Calculated properties

Task: estimate the HSE12s result for an Au-for-Pt substitution (AuPt) in Pt2PdSi4 in R-3m (1 in 8).
Answer: density of states within about 0.4 eV of the Fermi energy 0.253 states/eV per atom

Q: What does DFT-PBEsol give for neutral Sn on the Si site (SnSi) in ordered Sn0.25Si0.25Ge0.5 in P-4m2 (32-atom cell)?
A: The calculated electronic gap between occupied and empty levels is 0.000 eV.

Task: estimate the SevenNet-0 (machine-learned potential) result for CaIn2PbBr6 in R3.
Answer: elastic constant C44 6.83 GPa, VRH Poisson's ratio 0.392, vL (polycrystal) 2.620 km/s, shear sound speed (polycrystalline) 1.106 km/s and Debye characteristic temperature from elastic data 111.1 K

Task: estimate the rMS-RPBEl result for Zr8Si in I4/mmm (remark: doubtful: it includes the strain energy of another functional's geometry).
Answer: formation enthalpy -0.15 eV/atom

Task: estimate the DFT-HSE06 result for La2Ni2Zn in Immm.
Answer: density of states within about 0.2 eV of the Fermi energy 0.537 states/eV per atom

Q: What does DFT-PBEsol give for the (11-20) surface of HfTi3C2As2 in P3m1 (6.4 Å film)?
A: The density of states within about 0.2 eV of the Fermi energy is 0.572 states/eV per atom.

Task: estimate the SCAN+rVV10 result for ScPt2Zn in P63/mmc.
Answer: density of states within about 0.4 eV of the Fermi energy 0.389 states/eV per atom

Task: estimate the BEEF-vdW result for a neutral Sb-on-P antisite in Sc6AsP2Sb3 in C2/m (36-atom cell, from the pure elements) (remark: doubtful: it includes the strain energy of another functional's geometry).
Answer: E_f 1.47 eV

Task: estimate the DFT-HSE06 result for an As-for-Si substitution (AsSi) in Mg2YSi2 in P2/m (1 in 12) (remark: doubtful: it includes the strain energy of another functional's geometry).
Answer: ΔE_sub -0.65 eV

Q: What does DFT (LDA) give for a neutral missing As atom (VAs) in Rb2NaAsF6 in Fm-3m (40-atom cell)?
A: The calculated largest gap near EF is 3.048 eV and the calculated electronic gap between occupied and empty levels is 0.421 eV.

Q: What does r²SCAN+SOC give for the (100) surface plane of SrIr2Si2 in I4/mmm (16.4 Å film)?
A: The density of states within about 0.2 eV of the Fermi energy is 0.439 states/eV per atom.

Task: estimate the DFT-PBEsol result for a (100) surface slab of SrMnRhGe2 (about 8 Å thick, with Cu for the outermost Mn).
Answer: E_vac − EF 3.66 eV

Q: What does LDA (VWN) give for SrCa2O3 in P-3m1?
A: The me* is 0.54 m0.

Task: estimate the DFT-PBEsol result for the (10-11) surface plane of Co2NiCu2 in R-3m (4.3 Å film).
Answer: density of states within about 0.2 eV of the Fermi energy 1.103 states/eV per atom, spin polarisation of the electronic states near the Fermi level -69.69 % and largest single-site spin moment (m_max) 1.842 Bohr magnetons

Q: What does DFT-HSE06 give for a (010) surface slab of Ce2Ru2Al (about 10 Å thick, with Lu for the outermost Ce) (remark: doubtful: the cells may differ in a second way, such as a distortion that only some of them made, so their differences needn't come from the stated change)?
A: The E_vac − EF is 3.07 eV.

Task: estimate the DFT-r2SCAN result for Ba2Mg2As2O in I4/mmm.
Answer: mean atomic volume 23.6 Å³ per atom

Q: What does DFT-PBEsol give for the (001) surface plane of HfZr2C3 in I4/mmm (13.9 Å film)?
A: The γ_surf is 1.78 J/m2.

Task: estimate the DFT-PBEsol result for a (100) surface slab of Sc5SiSe4 (about 9 Å thick ({310} on the underlying cubic axes), with S for the outermost Se).
Answer: density of states within about 0.2 eV of the Fermi energy 0.524 states/eV per atom

Task: estimate the DFT-PBEsol result for the (100) surface plane of Fe3Al2 in Fdd2 (8.6 Å film) (remark: doubtful: the cells may differ in a second way, such as a distortion that only some of them made, so their differences needn't come from the stated change).
Answer: γ_surf 1.93 J/m2

Q: What does DFT (LDA) give for ZrWO4 in I41/amd?
A: The density of states within about 0.4 eV of the Fermi energy is 0.682 states/eV per atom.

Q: What does DFT-HSE06 give for a sheet of MnS2 in P63mc (2 layers)?
A: The largest single-site spin moment (m_max) is 3.349 Bohr magnetons.

Q: What does DFT-HSE06 give for Ti4Ir3 in R-3 (remark: doubtful: it includes the strain energy of another functional's geometry)?
A: The formation enthalpy is -0.90 eV/atom.

In the lab, SnTe (cubic, Fm-3m) shows an electron affinity of 4.5 eV (298 K).
Task: estimate the DFT-r2SCAN result for the (11-20) surface plane of rocksalt SnTe (4.4 Å film).
Answer: E_vac − E_CBM 3.72 eV

Task: estimate the r²SCAN+rVV10 result for Zn substituting for Co in Fe2CoPd9 in P4/mmm (1 in 4) (remark: doubtful: the run may have ended in a false, metastable or unconverged electronic or spin state).
Answer: density of states within about 0.4 eV of the Fermi energy 0.750 states/eV per atom and spin polarisation of the electronic states near the Fermi level -40.80 %